H/Ru(0001) (θ = 1 ML, fcc hollows), HfCl4 adsorbed, surface cell area 1.01 nm² by transition-state theory on rev-vdW-DF2//r2SCAN+rVV10 (remark: not checked against measurements; another reaction may be faster) => log10 of the rate constant of molecular desorption in s⁻¹ (150 °C) 12.6
silicon dangling bond with three oxygen back bonds near the interface between SiO2 and Si(001) (model 4), a-SiO2 side of interface 1, d = 3.3 Å by HISS (remark: one site in one model; shallow levels aren't counted; its depth differs with its charge) => stable charge with the Fermi level at the VBM of Si 1 e, stable charge with the Fermi level at the CBM of Si 0.00 e
CHCHCHCHCH(ads) on PtSi(011) (b < a < c setting) with outermost Si layer by rev-vdW-DF2 (remark: this method missed its lab check) => formation energy (against CH4(g) and H2(g)) 5.09 eV
one Ga atom on free-standing pristine monolayer 1T-PtS2 by RPBE on r2SCAN+rVV10 geometries (remark: not checked against measurements) => barrier to pass through the sheet from its deepest site 3.63 eV
bare Cu(111), HfI4 adsorbed, 0.88 nm² cell by transition-state theory on rev-vdW-DF2//r2SCAN+rVV10 (remark: this method missed its lab check on desorption) => Arrhenius activation energy of molecular desorption (250 °C) 2.03 eV, log10 of the rate constant of molecular desorption in s⁻¹ (150 °C) -6.8, log10 of the rate constant of molecular desorption in s⁻¹ (250 °C) -2.1, log10 of the rate constant of molecular desorption in s⁻¹ (350 °C) 1.0, log10 of the rate constant of molecular desorption in s⁻¹ (450 °C) 3.2
(0001) face of graphite, one impact of a neutral 56 eV Ar atom, incident along the normal, aimed at a point 0.1 Å from the middle of the widest gap between the top atoms, on a line that passes 1.32 Å from C at the top and 1.36 Å from C at the top, slab at 0 K by r2SCAN molecular dynamics (remark: the total energy wasn't well conserved; the whole top sheet rose, which only so small a cell allows; one trajectory, not a mean) => kinetic energy of the atoms that stay (at the run's end, after 702 fs) 12.47 eV, gain in potential energy (at the run's end, after 702 fs) 18.69 eV, energy carried off by the damping that stands for the surrounding solid (at the run's end, after 702 fs) 19.16 eV
gas-phase addition pathway from MoO2Cl2 + SiH2Cl2 to MoO(SiH2ClO)Cl3 by PW6B95-D3(BJ)//ωB97X-D3(BJ) (remark: not checked against measurements) => reaction enthalpy at 298 K -24.2 kJ/mol
gas-phase dissociation Hf(NMe2)2(OH)⁻ → Hf(NMe2)(OH) + NMe2⁻ by ωB97M-V//ωB97X-D3(BJ) (remark: not checked against measurements) => dissociation energy at 0 K 3.42 eV
amorphous InGaZnO4 of low density (5.53 g/cm³), O atom (bonded to 1 In and 3 Zn; 3.81 Å from the defect) at an O vacancy (charge 0; the missing O was bonded to 1 In, 1 Ga and 1 Zn; nearest metals Ga at 1.6 Å, In at 1.8 Å, Zn at 1.9 Å, Zn at 3.1 Å and Zn at 3.1 Å) by r2SCAN (remark: not checked against measurements; a learned potential made the glass; includes a lasting rearrangement of the glass; with the core hole its sign may differ) => initial-state O 1s binding-energy shift (relative to its element's mean in the defect-free film) -0.47 eV, initial-state O 1s binding-energy shift (relative to the same atom without the defect) -0.07 eV
HfZrO4 (space group Pc), F on O's site next to interstitial H, polar orthorhombic phase, Hf and Zr in alternate (001) planes, charge +1, spin 1/2, on the O site with 1 Hf and 2 Zr at a mean 2.11 Å, about C1 symmetry, nucleus: Hf with 7 O at 2.05 to 2.24 Å, 3.4 Å from the atom with the most spin by r2SCAN on HSE06 geometries (remark: this charge is never the stable one) => net spin on the atom (in its Voronoi cell) 0.021 electrons
third transition state in the aqueous cleavage of the Si-N bond of Si(NH2)3-N(SiH3)2 (a cluster model of silicon nitride) by water (helped by NH4⁺), 3 further explicit waters, etchant at 1 mol/L, associative path; at this point: Si-O forms by B3LYP-D4/C-PCM => Si-N distance (bond to the leaving group) 1.779 Å, magnitude of the imaginary frequency 105 cm-1, Si-O distance (forming bond) 2.356 Å, angle between the forming bond and the bond to the leaving group 174 degrees
adsorbate-free Rh(111), Si atom (bonded to 2 Cl, and to 3 Rh of the surface) of intact adsorbed SiCl2, at a coverage of 1.01/nm² by r2SCAN on r2SCAN+rVV10 geometries (remark: at best metastable, as a reacted form is lower) => Bader charge of Si (ground state) 1.95 e, Bader charge of Si (with the core hole, counting its charge) 0.94 e, adsorbate's gain of Bader electrons with the core hole (which overstates the charge transfer) 1.59
metal-insulator-metal stack (amorphous Al2O3, TiN(001) electrodes), N atom (bonded to 5 Ti at 2.08 to 2.27 Å and 1 Al at 2.25 Å; in the electrode's outer plane) in a stack by PBEsol ΔSCF on r2SCAN geometries (remark: atoms' shifts narrowly missed their lab check; one small model of the interface; the stack has a lower, rebuilt form) => core-level N 1s binding energy (from the Fermi level, calibrated to one measured line) 397.23 eV, core-level N 1s binding-energy shift (relative to the mean line inside the electrode) -0.14 eV, initial-state part of the N 1s shift (relative to the mean line inside the electrode) -0.12 eV, final-state (screening) part of the N 1s shift (relative to the mean line inside the electrode) -0.02 eV
Mo(321) with adsorbed CH3CCHC(C)O by RPBE//rev-vdW-DF2 (remark: the same calculation in rev-vdW-DF2 missed its lab check) => formation energy (against CH4(g), H2O(g) and H2(g)) 5.29 eV
hexagonal CuBa (space group P63/mmc), structure optimized with r2SCAN by r2SCAN + SOC (remark: without dispersion, so weakly bound layers or chains may lie too far apart) => ballistic conductance per area (across the (0001) plane) 0.199 ×10¹⁵ S/m², ballistic conductance per area (across the (10-10) plane) 0.222 ×10¹⁵ S/m², ballistic conductance per area (across the (11-20) plane) 0.220 ×10¹⁵ S/m², ballistic conductance per area (across the (10-11) plane) 0.229 ×10¹⁵ S/m²
zinc blende GaN with Sc on 20.8% of the cation sites, stress-free, one quasi-random Ga38Sc10N48 cell by r2SCAN+rVV10 (remark: not checked against measurements) => energy relative to the wurtzite phase 43.3 meV per formula unit
H segregant at the O-terminated Cu(111)/SiO2(0001) coincidence interface (SiO2 as α-quartz), solute coverage 1 atom per 0.66 nm², 4:1 coincidence cell, 0° rotation, SiO2 strained 2.8% and 2.8% by r2SCAN (remark: this method missed its lab check; an idealized interface, with no sites tried inside the SiO2; the conductor would break within itself first; the bare oxygen-rich face may have a lower form) => Rice-Wang change in the work of separation per solute atom (negative if embrittling) (solute on the Cu fracture surface) -0.11 eV, change in the work of separation per area (solute on the Cu fracture surface) -0.03 J/m²
Ta(CH3O)5* → Ta(CH3O)4* + CH3O* on Al-terminated Al3Ta(110) by rev-vdW-DF2 (remark: this method puts whole depositions too far uphill) => reaction energy (each species adsorbed separately) -0.17 eV
Si, (Sn_Si–C_i) defect complex, lowest formation energy configuration for each q by HSE06 => transition level above valence band (+1/0) 0.31 eV, pressure coefficient of the transition level's height above the valence band (+1/0) -7 meV/GPa, pressure coefficient of the transition level's depth below the conduction band (+1/0) -10 meV/GPa
N-covered Ge(100) at 12.5 N atoms/nm², starting from the clean p(2×2) buckled-dimer surface, 1.28 nm² supercell by r2SCAN+rVV10 (remark: a rebuilt layer, which a real surface needn't reach) => mean Bader charge (added N bonded to 3 Ge) -1.55 e, mean N-Ge bond length (added N bonded to 3 Ge) 1.905 Å
the gas-phase reaction ZnMe(dmp) → ZnMe + dmp, dmp: 3-dimethylaminopropyl by ωB97M(2)//PBE0-D3(BJ) (remark: not checked against measurements) => bond dissociation enthalpy at 298 K 337.2 kJ/mol
gaseous ZnMe(iBu), name: isobutyl(methyl)zinc by ωB97M-V//ωB97X-D3(BJ) => C 2p share of the orbital emptied by vertical ionization 80 %, H 1s share of the orbital emptied by vertical ionization 9 %, C 2s share of the orbital emptied by vertical ionization 5 %, share of the orbital emptied by vertical ionization that lies outside the free atoms' occupied shells 4 %, root-mean-square radius of the orbital emptied by vertical ionization 2.1 Å
monoclinic HfO2 (space group P21/c), H_i, in the most stable geometry along its diffusion pathway by PBEsol (remark: a rival form or path lies close; not checked against measurements) => lowest principal value of the elastic dipole (positive if it expands the crystal) (charge +1, Fermi level at the valence band top) -2.5 eV, middle principal value of the elastic dipole (positive if it expands the crystal) (charge +1, Fermi level at the valence band top) -0.1 eV, highest principal value of the elastic dipole (positive if it expands the crystal) (charge +1, Fermi level at the valence band top) 4.5 eV
single Ir atom on freestanding monolayer h-BN with one B vacancy, at the energy maximum along the penetration reaction coordinate by r2SCAN+rVV10 => distance from the sheet's mid-plane 0.30 Å, Bader charge of Ir 0.90 e, Hirshfeld moment of Ir 0.00 μB, net spin moment 0 μB, shortest Ir-N distance 1.84 Å, deformation energy of the sheet 1.07 eV
amorphous In-Ga-Zn-O (In:Ga:Zn = 1:1:4), O atom (bonded to 1 Ga and 3 Zn at 1.86 to 2.36 Å), quenched structure 4, no defects by r2SCAN (remark: such values missed their lab check; a learned potential made the glass) => quadrupole coupling C_Q of ¹⁷O 2.62 MHz, field-gradient asymmetry η 0.81
lanthanum- and vanadium-doped TiO2 anatase (1 La and 1 V in place of titanium in 8 formula units), minimum-energy configuration among those tried, stress σ = 0, SG Cm, ideal anatase axes a ≤ b by r2SCAN+rVV10 (remark: not checked against measurements; functionals give different space groups) => lattice constant a 3.724 Å, lattice constant b 3.815 Å, lattice constant c 10.556 Å, volume per formula unit 37.47 Å³, largest deviation of a cell angle from 90° 1.8 degrees
reaction Si3H8* → SiH3SiH2* + SiH3* on Si-terminated C54-TiSi2(111) precovered with 10.3 Cl per nm², supercell area of 1.36 nm² by harmonic transition-state theory on optB88-vdW//rev-vdW-DF2 (remark: the same calculation in rev-vdW-DF2 missed its lab check on clean surfaces' barriers; the surface itself rearranges; the layer rearranges into a higher form than its reference, and a lower one may exist; the layer rearranges into a lower form than its reference; the layer has a lower arrangement that the search missed; the saddle has no imaginary mode on a rigid slab; counts from the reactant's rearranged layer; the top may be too high, as its layer is in a higher form than the reactant's; may include a further rebuilding of the surface) => log10 of the backward rate constant in s⁻¹ (300 °C, per site at unit coverages) -6.5
the gas-phase dissociative ionization e⁻ + BMe2F → BMe2 + F⁺ + 2 e⁻ by PBE0-D3(BJ)//ωB97X-D3(BJ) (remark: not checked against measurements) => thermochemical threshold energy at 0 K 24.54 eV
NaSnS2 (space group R-3m), r2SCAN structure by PBEsol + Boltzmann transport with a constant relaxation time (remark: the same calculation in r2SCAN missed its lab check on Hall coefficients for a constant mean free path; the lattice has imaginary phonons at 295 K in one or more functionals; a component's sign depends on the scattering that is assumed; so anisotropic that a polycrystal's value can lie far from the mean) => ordinary weak-field Hall coefficient at 295 K (negative if electron-like) (field along a) -2.97 ×10⁻¹⁰ m³/C, ordinary weak-field Hall coefficient at 295 K (negative if electron-like) (field along c) -6.28 ×10⁻¹⁰ m³/C, ordinary weak-field Hall coefficient at 295 K (negative if electron-like) (averaged over directions) -4.08 ×10⁻¹⁰ m³/C
amorphous InGaO_x (In/Ga = 1/5), O atom (bonded to 3 Ga; 2.85 Å from the defect) at an O vacancy holding one H (charge +1; as H on metal; the missing O was bonded to 3 Ga; nearest metals Ga at 1.9 Å, Ga at 2.1 Å, Ga at 2.3 Å, In at 3.0 Å and Ga at 3.4 Å) by HSE06 on r2SCAN geometries (remark: such values missed their lab check; a learned potential made the glass) => quadrupole coupling C_Q of ¹⁷O 4.91 MHz
MoOCl4 adsorbed on α-cristobalite SiO2(101) with a mixed termination of 2.4 trimethylsiloxy and 2.4 OH nm⁻², not dissociated, surface concentration 0.61E14 cm-2 by RPA@PBEsol//r2SCAN+rVV10 (remark: not checked against measurements; one of several forms of this termination) => adsorption energy (negative if bound) -0.39 eV
a free-standing (110) film of 6 cation layers cut from tetragonal (P42/nmc) ZrO2, indexed on a 3.6 × 3.6 × 5.2 Å cell, with 2 HCl taken up on each face per 26 Å² cell by r2SCAN+rVV10 (remark: not checked against measurements) => energy of the crystal that it was cut from relative to the bulk monoclinic (P21/c) phase 60.9 meV per cation